Calculated properties

Formula  Case  Functional  Remark  Bond dissociation energy at 0 K [eV]
reaction HfCl₄(C₂H₄)(g) → HfCl₄(g) + C₂H₄(g)  -  B2GP-PLYP-D3(BJ)//ωB97X-D3(BJ)  not checked against measurements  0.23
gas-phase dissociation Ti(OiPr) → Ti + OiPr  -  PBE0-D3(BJ)//ωB97X-D3(BJ)  not checked against measurements; a ground state's spin is unsure  4.20
vapor-phase elimination of atomic Br from TaClBr₂ to give TaClBr  -  CCSD(T)//ωB97X-D3(BJ)  not checked against measurements; a ground state's spin is unsure  3.99
vapor-phase elimination of atomic O from HNO to give NH  -  PBE0-D3(BJ)//ωB97X-D3(BJ)  not checked against measurements  4.92
gas-phase dissociation AcOnBu → nBu + OAc  parent molecule: butyl acetate  PBE0-D3(BJ)//ωB97X-D3(BJ)  not checked against measurements  3.58
gas-phase dissociation CoCp(OH2) → CoCp + H2O  -  r2SCAN-D4//ωB97X-D3(BJ)  not checked against measurements  0.96
reaction Co(CO)(NO)(PF₃)(g) → Co(CO)(NO)(g) + PF₃(g)  -  ωB97M-V//ωB97X-D3(BJ)  not checked against measurements; spin-contaminated  1.14
gas-phase dissociation SiMeI → SiI + CH3  -  PBE0-D3(BJ)//ωB97X-D3(BJ)  not checked against measurements  2.94
gas-phase dissociation Si(OMe)3(O2CH) → Si(OMe)2(O2CH) + OCH3  -  B2GP-PLYP-D3(BJ)//ωB97X-D3(BJ)  not checked against measurements  5.06
vapor-phase elimination of atomic Cl from TaCl₃Br to give TaCl₂Br  -  r2SCAN-D4//ωB97X-D3(BJ)  not checked against measurements; a ground state's spin is unsure  4.55
gas-phase dissociation ScCp2 → ScCp + Cp  -  B2GP-PLYP-D3(BJ)//ωB97X-D3(BJ)  not checked against measurements  4.65
reaction Ir(CO)(N₂)(g) → Ir(N₂)(g) + CO(g)  -  ωB97M-V//ωB97X-D3(BJ)  not checked against measurements  2.74
gas-phase dissociation Si(OMe)3(OiPr) → Si(OMe)2(OiPr) + OCH3  -  r2SCAN-D4//ωB97X-D3(BJ)  not checked against measurements  4.96
vapor-phase elimination of atomic I from GaOI to give GaO  -  CCSD(T)//ωB97X-D3(BJ)  not checked against measurements  2.57
reaction Si(OH)₃(g) → Si(OH)₂(g) + OH(g)  -  PBE0-D3(BJ)//ωB97X-D3(BJ)  not checked against measurements  3.44
vapor-phase elimination of atomic H from BH₂(AsH₃) to give BH(AsH₃)  -  ωB97M-V//ωB97X-D3(BJ)  not checked against measurements; a ground state's spin is unsure; a species has a lower, rearranged form; the neutral has a lower form  4.33
gas-phase diatomic LuF dissociating to Lu + F  -  B2GP-PLYP-D3(BJ)//ωB97X-D3(BJ)  not checked against measurements; includes a large, rough spin-orbit shift; an atom's spin-orbit lowering may be too small  7.42
gas-phase dissociation Zr(NMe2) → Zr + NMe2  -  B2GP-PLYP-D3(BJ)//ωB97X-D3(BJ)  not checked against measurements; a ground state's spin is unsure; an atom's spin-orbit lowering may be too small  3.54
gas-phase dissociation InMe3(NCMe) → InMe2(NCMe) + CH3  NCMe: acetonitrile  r2SCAN-D4//ωB97X-D3(BJ)  not checked against measurements  2.51
reaction W(C₆H₆)(CO)₃(g) → W(CO)₃(g) + C₆H₆(g)  -  B2GP-PLYP-D3(BJ)//ωB97X-D3(BJ)  not checked against measurements  3.55
the gas-phase dissociation CH2FCl → CH2Cl + F  -  r2SCAN-D4//ωB97X-D3(BJ)  not checked against measurements  4.52
the gas-phase dissociation BH2(NMe2) → BH(NMe2) + H  -  r2SCAN-D4//ωB97X-D3(BJ)  not checked against measurements  4.30
gas-phase dissociation AlF3(NHMe2) → AlF3 + HNMe2  -  ωB97M-V//ωB97X-D3(BJ)  not checked against measurements  1.92
the gas-phase dissociation GeH2Ph → GeHPh + H  -  CCSD(T)//ωB97X-D3(BJ)  not checked against measurements  2.29
vapor-phase elimination of atomic O from SbO₂(OH) to give SbO(OH)  -  PBE0-D3(BJ)//ωB97X-D3(BJ)  not checked against measurements  2.12
the gas-phase dissociation AlMe(OSiH3) → AlMe + SiH3O  -  PBE0-D3(BJ)//ωB97X-D3(BJ)  not checked against measurements  4.22
vapor-phase elimination of atomic H from N₂H₂ to give N₂H  parent molecule: diazene  ωB97M-V//ωB97X-D3(BJ)  not checked against measurements  2.64
gas-phase dissociation HfCl(OMe)3 → HfCl(OMe)2 + OCH3  -  B2GP-PLYP-D3(BJ)//ωB97X-D3(BJ)  not checked against measurements  5.24
gas-phase dissociation GeMe3(OAc) → GeMe3 + OAc  -  PBE0-D3(BJ)//ωB97X-D3(BJ)  not checked against measurements  4.22
gas-phase dissociation GeF4(NHMe2) → GeF3(NHMe2) + F  -  ωB97M-V//ωB97X-D3(BJ)  not checked against measurements  5.28
vapor-phase elimination of atomic F from ScF₃ to give ScF₂  -  PBE0-D3(BJ)//ωB97X-D3(BJ)  not checked against measurements  6.64
the gas-phase dissociation ZrCpMe3 → ZrCpMe2 + CH3  -  ωB97M-V//ωB97X-D3(BJ)  not checked against measurements  3.09